First-principles data

| compound | space group | theory | result |
|---|---|---|---|
| Ir7Cu | Fm-3m | r2SCAN | C11 517 GPa; C12 260 GPa; C44 218 GPa |
| rhombohedral Rb4PrHo3Se8 | #166 | r²SCAN+rVV10 | electron effective mass m* 0.55 m_0 |
| monoclinic Ac2ScInO6 | #14 | r2SCAN | electron DOS effective mass 0.39 m_0; effective DOS Nc (T = 300 K) 6.1e+18 per cm³; energy distance from the lowest conduction band to the next 0.34 eV; mh 1.3 m_0; hole DOS effective mass 1.2 m_0; valence-band effective DOS at 300 K 3.4e+19 per cm³ |
| monoclinic K2InNpCl6 | #12 | r²SCAN+U | abs(m_spin) on Np (SOC) 3.57 μB; total spin mag. moment incl. SO coupling 3.88 μB per formula unit |
| monoclinic Zr4Co2Ga5 | #10 | r2SCAN | ⟨q_Bader⟩(Zr) 1.37 e; ⟨q_Bader⟩(Co) -1.17 e; ⟨q_Bader⟩(Ga) -0.63 e |
| hexagonal Na3Ca4(PO4)3(TeO3) | #173 | r2SCAN | slope of Eg versus pressure -1.8 meV/GPa; calculated V(dE_g/dV) 0.12 eV; calculated direct band gap deformation potential ∂Eg,dir/∂ln V 0.22 eV; bulk modulus −V(∂P/∂V) 68.5 GPa |
| tetragonal YMgPd2 | #123 | r2SCAN | Drude plasma energy ħΩ_p 5.91 eV; Fermi velocity vF (rms) 8.61 ×10⁵ m/s; figure of merit ρ0λ 12.3 ×10⁻¹⁶ Ω m²; smallest principal plasma frequency 5.63 eV; largest principal plasma frequency 6.45 eV; product of resistivity and electron mean free path along the most favourable axis 10.0 ×10⁻¹⁶ Ω m² |
| orthorhombic (NH4)2BeF4 | #62 | HSE06 | calculated VBM–CBM gap 9.1 eV |